DFT results

When the Nb(Ti) defect in potassium titanium iron oxide (K₂TiFeO₆) (P4mm) (1 in 4) is calculated with GGA-PBEsol, the mean density of states in a window of roughly ±0.4 eV centred on E_F is 0.272 states/eV per atom, the net spin magnetic moment per cell is 11.23 μB and the largest local magnetic moment (spin contribution) is 1.928 μB. When CoAu3Cu2Sn6 (C2/m) is calculated with HSE (remark: doubtful: it includes the strain energy of another functional's geometry), the formation energy per atom is -0.04 eV per atom. When B₂CRh₂Sm (I4/mmm) is calculated with PBEsol+DMFT, the largest long-lived d-shell local moment in the paramagnetic state is 0.031 μB, the largest instantaneous d-shell magnetic moment is 1.230 μB and the m*/m_band is 1.055. When a (11-20) slab of mercury bismuth arsenide (HgBiAs) (P3m1) (10.2 Å film) is calculated with r2SCAN+SOC, the electron affinity (EA) is 3.97 eV. We ran PET-OMAD-S (machine-learned potential) on a (11-20) slab of Cd₂HgSe₂Te (P3m1) (4.4 Å film) and found that its γ_surf is 0.22 J/m². We ran GGA-PBEsol on a (11-20) slab of barium strontium copper germanide (BaSrCuGe) (R3m) (4.3 Å film) and found that its E_vac − E_F is 2.61 eV. We ran r2SCAN+rVV10 on scandium aluminum phosphide (Sc₂AlP₃) (C222) and found that its conduction-band effective mass is 2.08 mₑ. When Li substituting for Cu (site 2 of 2) in Cu3Sn (I4/mmm) (1 in 24) is calculated with r2SCAN+rVV10, the substitution energy E_sub is -0.53 eV. We ran PBEsol+SOC on potassium iron molybdenum oxide (KFeMo₂O₈) (P-3m1) and found that its largest local magnetic moment (spin contribution) is 3.985 μB and its maximum absolute m_orb over all atomic sites is 0.014 μB. We ran DFT-LDA on SrPtZn (P-62m) (remark: without LO-TO splitting) and found that its maximum zone-center phonon frequency (no LO-TO splitting) is 191 cm⁻¹. When AgBa₄Cu₃Sb₄Sr₄ (P-43m) is calculated with r2SCAN+rVV10 (remark: doubtful: the gap is so narrow that the bands may be inverted), the conduction-band effective mass is 0.17 mₑ. We ran r2SCANh on chalcopyrite copper gallium ditelluride and found that its calculated maximum bandgap in the neighbourhood of the Fermi energy is 1.340 eV and its calculated highest occupied to lowest unoccupied eigenvalue gap is 1.340 eV. When it is measured, the band gap is 1.18 eV (chalcopyrite).